DFT results

| formula | symmetry | method | σ_abs/V for a small spherical nanoparticle in water at λ = 400–700 nm [μm²/μm³] | σ_abs/V for a small spherical nanoparticle in water at λ = 700–1350 nm [μm²/μm³] |
|---|---|---|---|---|
| NdRh₂Ge₂ | I4/mmm, No. 139 | r²SCAN | 19 | 6.0 |
| AgSn₂SeS₃ | R3̄m, No. 166 | r²SCAN+rVV10 | 6.0 | 1.2 |
| Ta2Rh2Pt | C2/m | r²SCAN | 9.6 | 4.1 |
| LaAuGa3 | Cmcm | r²SCAN | 13 | 5.5 |